formula; system; functional; remark; result
amorphous Ta60Zr40 oxide; -; r2SCAN+rVV10; a learned potential made the glass; density 6.82 g/cm³
glassy Al0.39Hf0.37Nb0.24O1.93; -; r2SCAN+rVV10; "a learned potential made the glass; this method failed its lab check; its conductivities tend to be low"; "Allen-Feldman thermal conductivity at 300 K 0.888 W m⁻¹ K⁻¹; thermal diffusivity α at 300 K 0.357 mm²/s"
amorphous Si54Al23La18B5 oxide; -; r2SCAN+rVV10; a learned potential made the glass; "vibrational specific heat (harmonic, T = 100 K) 0.229 J g⁻¹ K⁻¹; vibrational specific heat (harmonic, T = 150 K) 0.345 J g⁻¹ K⁻¹; vibrational specific heat (harmonic, T = 200 K) 0.441 J g⁻¹ K⁻¹; vibrational specific heat (harmonic, T = 250 K) 0.520 J g⁻¹ K⁻¹; vibrational specific heat (harmonic, T = 300 K) 0.585 J g⁻¹ K⁻¹; vibrational specific heat (harmonic, T = 400 K) 0.681 J g⁻¹ K⁻¹"
glassy tin zinc oxide (Zn/(Sn+Zn) = 0.21); -; DFT (r2SCAN); a learned potential made the glass; static relative permittivity 13.714
amorphous Si42N31H27 at 2.262 g/cm³; -; r2SCAN+rVV10; a learned potential made the glass; "Young's modulus E 113.485 GPa; mean bond distance 1.881 Å; formation energy E_f -0.534 eV/atom; pressure (p) -0.465 GPa"
glassy silicon tantalum oxynitride (Si0.8Ta0.2O1.8N0.2); -; DFT (r2SCAN); a learned potential made the glass; calculated bandgap with tail states 3.034 eV
glassy Zn0.53Al0.24In0.23O1.24; -; r2SCAN+rVV10; "a learned potential made the glass; this method failed its lab check; its conductivities tend to be low"; thermal conductivity (Allen-Feldman, 600 K) 0.852 W m⁻¹ K⁻¹
glassy Sn0.78In0.17Si0.05Ox; -; r2SCAN+rVV10; a learned potential made the glass; "vibrational specific heat (harmonic, T = 100 K) 0.157 J g⁻¹ K⁻¹; vibrational specific heat (harmonic, T = 150 K) 0.235 J g⁻¹ K⁻¹; vibrational specific heat (harmonic, T = 200 K) 0.297 J g⁻¹ K⁻¹; vibrational specific heat (harmonic, T = 250 K) 0.343 J g⁻¹ K⁻¹; vibrational specific heat (harmonic, T = 300 K) 0.377 J g⁻¹ K⁻¹; vibrational specific heat (harmonic, T = 400 K) 0.422 J g⁻¹ K⁻¹"
amorphous Sn78Zn15Ga7 oxide; -; r2SCAN+rVV10; a learned potential made the glass; density 6.37 g/cm³
glassy Al0.61P0.17B0.14Si0.08O1.71; -; r2SCAN+rVV10; "a learned potential made the glass; this method failed its lab check; its conductivities tend to be low"; "thermal conductivity (Allen-Feldman, 100 K) 0.462 W m⁻¹ K⁻¹; thermal conductivity (Allen-Feldman, 150 K) 0.691 W m⁻¹ K⁻¹; thermal conductivity (Allen-Feldman, 200 K) 0.861 W m⁻¹ K⁻¹; thermal conductivity (Allen-Feldman, 250 K) 0.985 W m⁻¹ K⁻¹; thermal conductivity (Allen-Feldman, 400 K) 1.20 W m⁻¹ K⁻¹; thermal conductivity (Allen-Feldman, 500 K) 1.27 W m⁻¹ K⁻¹"
glassy Si0.68H0.14O0.1N0.08 (mass density 2.371 g cm⁻³); -; r2SCAN+rVV10; a learned potential made the glass; pressure (p) 2.8 GPa
melt-quenched amorphous Co0.55Fe0.21Nb0.17Ta0.07; -; DFT (r2SCAN); a learned potential made the glass; "density 9.472 g/cm³; mean coordination 12.635; mean bond distance 2.637 Å; formation energy E_f 0.065 eV/atom"
glassy lanthanum-silicon-oxygen (18.2 at.% La, 18.2 at.% Si and 63.6 at.% O); O-site N, mean over sites; hybrid DFT (HSE06); "this method missed its lab check; a learned potential made the glass"; "unrelaxed charge transition level from E_VBM, 0 → +1 in the 0 geometry -0.02 eV; vertical transition level (0 → +1), depth below the conduction band minimum 5.88 eV; unrelaxed charge transition level from E_VBM, 0 → -1 in the 0 geometry 3.62 eV; vertical transition level (0 → -1), depth below the conduction band minimum 2.22 eV; unrelaxed charge transition level from E_VBM, -1 → 0 in the -1 geometry 0.70 eV; vertical transition level (-1 → 0), depth below the conduction band minimum 5.14 eV"
glassy Ge0.46Se0.31S0.12As0.11; -; r2SCAN+rVV10; a learned potential made the glass; "electronic contribution to the dielectric constant 11.6; static relative permittivity 20.5"
glassy Se0.43Ge0.38Sb0.19; -; r2SCAN+rVV10; a learned potential made the glass; "electronic contribution to the dielectric constant 13.5; static relative permittivity 22.7"
glassy silicon barium boron oxynitride (Si0.56Ba0.34B0.1O1.073N0.358); -; r2SCAN+rVV10; a learned potential made the glass; "vibrational specific heat (harmonic, T = 500 K) 0.579 J g⁻¹ K⁻¹; vibrational specific heat (harmonic, T = 600 K) 0.610 J g⁻¹ K⁻¹"